LaAg3Sb2 in P4/nmm, No. 129
functional: r2SCAN+rVV10
net magnetic moment μ: 0.00 Bohr magnetons per atom